Simulation summary

NbAsP (C2/m, monoclinic); SevenNet-0 (machine-learned potential); formation energy: -0.65 eV per atom
Y2RhSi2 (P4/mbm, tetragonal); DFT-HSE06; formation energy: -1.07 eV per atom
Cd2SnS2Te (P3m1, trigonal); DFT-r2SCAN; formation energy: -0.47 eV per atom
Li2AuCuTe2 (P-6m2, hexagonal); DFT (LDA) (remark: doubtful: it includes the strain energy of another functional's geometry); formation energy: -0.40 eV per atom
In2AlGaSe4 (C2, monoclinic); vdW-DF2 (remark: doubtful: this method may have relaxed the cell to another structure than the given one); formation energy: -0.67 eV per atom
ordered In0.2Ga0.8P (R3m, rhombohedral); DFT-r2SCAN; formation energy: -0.47 eV per atom
Cd3Cu2ZnO6 (C2, monoclinic); vdW-DF2 (remark: doubtful: it includes the strain energy of another functional's geometry); formation energy: -0.96 eV per atom
BaCaZnS3 (Cmcm, orthorhombic); DFT-r2SCAN; formation energy: -1.96 eV per atom
WTaAl2 (Cmmm); PET-OMAD-S (machine-learned potential); formation energy: -0.05 eV per atom
MgYAu2Zn2 (P-3m1, trigonal); PET-OMat-S (machine-learned potential); formation energy: -0.59 eV per atom
MgHfPd (P4/nmm, tetragonal); r2SCAN+SOC (remark: doubtful: it includes the strain energy of another functional's geometry); formation energy: -0.54 eV per atom
LaAl2SiSn (P3m1, trigonal); N12; formation energy: -0.32 eV per atom
Ni2InAuSn2 (P-4m2, tetragonal); BEEF-vdW; formation energy: -0.11 eV per atom
MgScZnSn (F-43m, cubic); DFT-HSE06; formation energy: -0.24 eV per atom
Ba2Ag2Cd2S5 (C2/m, monoclinic); SG4; formation energy: -0.99 eV per atom
Ti5TaAl2C4 (P3m1); DFT-PBEsol; formation energy: -0.82 eV per atom
Sr2ZnCd3Ge2Si2 (C2, monoclinic); SOGGA; formation energy: -0.30 eV per atom
SnCd2Te3 (Pmn2_1, orthorhombic); SCAN+rVV10 (remark: doubtful: it includes the strain energy of another functional's geometry); formation energy: -0.27 eV per atom
Pb4SnTe5 (Immm, orthorhombic); DFT (LDA); formation energy: -0.34 eV per atom
TiVC (I-42d, tetragonal); DFT-PBEsol; formation energy: -0.61 eV per atom
TiNb2B6 (R-3m, rhombohedral); DFT-HSE06; formation energy: -0.94 eV per atom
Sn2PbSiO8 (Imm2); DFT-HSE06 (remark: doubtful: it includes the strain energy of another functional's geometry); formation energy: -1.60 eV per atom
In4NPAs2 (I-4, tetragonal); DFT-PBEsol; formation energy: -0.08 eV per atom
Y3CoZn2 (P4/mmm, tetragonal); DFT-r2SCAN; formation energy: -0.33 eV per atom